DFT results

Zn3PdCu4 (Im-3m) | SOGGA | formation energy per atom: -0.15 eV per atom
HfSc3In4 intermetallic (I4/mmm, #139) | r2SCAN meta-GGA | formation energy per atom: -0.45 eV per atom
LiNbOsPb (F-43m) | HSE06 hybrid DFT | formation energy per atom: -0.12 eV per atom
MgMo2Rh3 intermetallic (P4/mmm, #123) | r2SCAN meta-GGA | formation energy per atom: -0.27 eV per atom
strontium gold phosphide Sr2AuP (R3m, #160) | DFT (PBEsol) | formation energy per atom: -0.80 eV per atom
Hf3TiP4 (P3m1) | HSE06 hybrid DFT | formation energy per atom: -1.40 eV per atom
Zn3STe2 (Cmc21, #36) | DFT (PBEsol) | formation energy per atom: -0.52 eV per atom
magnesium zinc cadmium telluride Mg2ZnCdTe4 (Pm, #6) | DFT (PBEsol) | formation energy per atom: -0.59 eV per atom
MgZn3S4 (P3m1) | BLYP | formation energy per atom: -1.06 eV per atom
HfTiGeSi3 (C2, #5) | optB88-vdW (remark: doubtful: it includes the strain energy of another functional's geometry) | formation energy per atom: -0.38 eV per atom
barium platinum tin germanide BaPtSnGe2 (I4mm, #107) | BEEF-vdW | formation energy per atom: -0.60 eV per atom
AlMoSiN (P63mc, #186) | DFT-LDA (remark: doubtful: it includes the strain energy of another functional's geometry) | formation energy per atom: -0.30 eV per atom
MnRhF6 (R-3) | r2SCAN meta-GGA (remark: not the ground state) | formation energy per atom: -2.28 eV per atom
Ga2AlPTe3 (Cm, #8) | vdW-DF3-opt1 | formation energy per atom: -0.34 eV per atom
PdPtGe2S4Se2 (Cm) | DFT-LDA (remark: doubtful: it includes the strain energy of another functional's geometry) | formation energy per atom: -0.38 eV per atom
ZrNi2In3 (P6/mmm) | r2SCAN meta-GGA | formation energy per atom: -0.06 eV per atom
In5Al2Sb3As4 (R3m) | DFT (PBEsol) | formation energy per atom: -0.14 eV per atom
LuBi3O4Br4 (I4mm, #107) | r2SCAN+D3(BJ) | formation energy per atom: -1.83 eV per atom
barium zinc arsenide Ba2ZnAs2 (Ibam, #72) | r2SCAN meta-GGA | formation energy per atom: -1.17 eV per atom
Ta2Mo3Ni intermetallic (R-3m, #166) | DFT (PBEsol) | formation energy per atom: -0.01 eV per atom
magnesium niobium sulfide Mg2Nb2S7 (C2/m, #12) | DFT (PBEsol) | formation energy per atom: -0.92 eV per atom
Mg3ZnSe4 (P-43m) | DFT (PBEsol) | formation energy per atom: -1.07 eV per atom
scandium cobalt aluminum silicide Sc3CoAl3Si2 (P-62m, #189) | TM | formation energy per atom: -0.77 eV per atom
lanthanum aluminum germanide LaAlGe (P-6m2, #187) | RPA@r2SCAN (remark: doubtful: it includes the strain energy of another functional's geometry) | formation energy per atom: -0.77 eV per atom